Simulation summary

According to HSE06, HfKNO in P4/nmm has a computed band gap of 3.07 eV.